Computed values

1. Au₄GaGe₃La₂ [C222]: optB88-vdW density of states within about 0.4 eV of the Fermi level 0.367 states/eV per atom
2. InN₃Sc₄ [P6₃/mmc], neutral scandium self-interstitial (Scᵢ), 48-atom cell: MS1 density of states within about 0.4 eV of the Fermi level 0.275 states/eV per atom
3. Cr₈Ru [I4/mmm], neutral vacancy on the chromium sublattice (V_{Cr}) (8-fold site), 27-atom cell: AM05 density of states within about 0.4 eV of the Fermi level 0.982 states/eV per atom
4. NbNiSn [F4̄3m], neutral vacancy on the nickel sublattice (V_{Ni}), 24-atom cell: HSE06 hybrid DFT density of states within about 0.4 eV of the Fermi level 0.425 states/eV per atom
5. Al₂CuRu [Fm3̄m]: rev-vdW-DF2 density of states within about 0.4 eV of the Fermi level 0.427 states/eV per atom
6. Co₂GaIr₂Ti₂Zn [P4̄m2], molybdenum atom occupying a titanium lattice site (Mo_{Ti}) (site 2 of 2), 1 in 8: r2SCAN meta-GGA density of states within about 0.4 eV of the Fermi level 0.367 states/eV per atom, spin polarisation near the Fermi level 59.53 %, net spin moment of the cell 6.413 μB, largest spin moment on one atom 1.302 μB
7. rock-salt InP, aluminum atom occupying an indium lattice site (Al_{In}), 1 in 16: DFT (PBEsol) density of states within about 0.4 eV of the Fermi level 0.499 states/eV per atom
8. rhombohedral perovskite LaNiO₃, lead atom occupying a nickel lattice site (Pb_{Ni}), 1 in 8: optPBE-vdW density of states within about 0.4 eV of the Fermi level 0.296 states/eV per atom
9. NbS₄Te₂W₂ [P1], neutral tungsten-on-tellurium antisite (W_{Te}) (site 1 of 2), 36-atom cell: optB88-vdW density of states within about 0.4 eV of the Fermi level 0.293 states/eV per atom
10. C₂N₂TaZr₃ [R3̄m], neutral vacancy on the carbon sublattice (V_{C}), 32-atom cell: DFT (PBEsol) density of states within about 0.4 eV of the Fermi level 0.301 states/eV per atom
11. AlNb₃V₈ [P3m1], titanium atom occupying a vanadium lattice site (Ti_{V}) (site 2 of 4), 1 in 24: HSE06 hybrid DFT (remark: doubtful: the cell isn't fully relaxed) density of states within about 0.4 eV of the Fermi level 0.800 states/eV per atom
12. Al₄MoNbNi₂ [P4̄m2], neutral molybdenum-on-aluminum antisite (Mo_{Al}) (next to 4 Al, 2 Mo, 2 Nb and 4 Ni), 32-atom cell: HSE06 hybrid DFT density of states within about 0.4 eV of the Fermi level 0.606 states/eV per atom
13. PtSi₂ [Pnnm]: r2SCAN meta-GGA (remark: doubtful: the k-mesh, or the interpolation on it, may be too coarse) density of states within about 0.4 eV of the Fermi level 0.302 states/eV per atom
14. Cu3Au-type Cu₃Pd: SOGGA density of states within about 0.4 eV of the Fermi level 0.413 states/eV per atom
15. hexagonal GdH₃ [P3̄c1], neutral lithium interstitial (Liᵢ), 24-atom cell: SOGGA density of states within about 0.4 eV of the Fermi level 0.251 states/eV per atom, net spin moment of the cell 41.88 μB, largest spin moment on one atom 6.785 μB
16. Al₉Ni₂Sr [P6/mmm], palladium atom occupying a nickel lattice site (Pd_{Ni}), 1 in 12: DFT (PBEsol) density of states within about 0.4 eV of the Fermi level 0.351 states/eV per atom
17. Mg₂MnPd₃ [P3̄m1], neutral hydrogen interstitial (Hᵢ), 36-atom cell: mBEEF (remark: not the ground state) density of states within about 0.4 eV of the Fermi level 0.387 states/eV per atom, spin polarisation near the Fermi level -16.50 %, net spin moment of the cell 27.67 μB, largest spin moment on one atom 4.214 μB
18. AlB2-type B₂Mg, zinc atom occupying a magnesium lattice site (Zn_{Mg}), 1 in 24: r2SCAN meta-GGA density of states within about 0.4 eV of the Fermi level 0.204 states/eV per atom
19. OY₄ [Pm3̄m]: HSE06 hybrid DFT density of states within about 0.4 eV of the Fermi level 1.047 states/eV per atom
20. Mg14InGa [P4/mmm], Al substituting for Ga, 1 in 4: r²SCAN+SOC (remark: doubtful) density of states within about 0.4 eV of the Fermi level 0.349 states/eV per atom
21. Mo₂P₃ [C2/m]: DFT-LDA density of states within about 0.4 eV of the Fermi level 0.399 states/eV per atom
22. AsCa₂Cu₂P [P6̄m2], neutral copper-on-calcium antisite (Cu_{Ca}), 24-atom cell: rev-vdW-DF2 density of states within about 0.4 eV of the Fermi level 0.143 states/eV per atom
23. Fe₃Ni₇Pt₂ [P4/mmm], neutral platinum-on-nickel antisite (Pt_{Ni}) (next to 4 Fe, 4 Ni and 4 Pt), 48-atom cell: r2SCAN meta-GGA density of states within about 0.4 eV of the Fermi level 0.615 states/eV per atom, spin polarisation near the Fermi level -58.57 %, net spin moment of the cell 62.99 μB, largest spin moment on one atom 3.357 μB
24. AgAu₂Te₄ [C2/c]: HSE06 hybrid DFT density of states within about 0.4 eV of the Fermi level 0.340 states/eV per atom
25. Mo₄N₈RuTi₃ [Cm]: HISS density of states within about 0.4 eV of the Fermi level 0.200 states/eV per atom
26. AuCu₅Sn₆ [R3̄], indium atom occupying a tin lattice site (In_{Sn}), 1 in 12: HSE06 hybrid DFT density of states within about 0.4 eV of the Fermi level 0.279 states/eV per atom
27. CSi₂ [Cm], nitrogen atom occupying a carbon lattice site (N_{C}) (site 3 of 4), 8.33% N: DFT (PBEsol) density of states within about 0.4 eV of the Fermi level 0.161 states/eV per atom
28. Al₂CaMg₅ [C2/m]: HSE06 hybrid DFT density of states within about 0.4 eV of the Fermi level 0.298 states/eV per atom
29. Al₂Ca₆O [C2/m], neutral oxygen self-interstitial (Oᵢ), 36-atom cell: DFT (PBEsol) density of states within about 0.4 eV of the Fermi level 0.665 states/eV per atom
30. Ga₃MgNi₄ [R3̄m], indium atom occupying a gallium lattice site (In_{Ga}) (8-fold site), 1 in 12: optPBE-vdW density of states within about 0.4 eV of the Fermi level 0.506 states/eV per atom
31. FeIr₃ [P4/mmm], yttrium atom occupying an iridium lattice site (Y_{Ir}) (site 2 of 2), 1 in 24: r2SCAN meta-GGA density of states within about 0.4 eV of the Fermi level 0.892 states/eV per atom, largest spin moment on one atom 3.120 μB
32. W3SnS4Se4 [Pm], neutral Se vacancy (site 1 of 4), 24-atom cell: HSE06 hybrid DFT density of states within about 0.4 eV of the Fermi level 0.118 states/eV per atom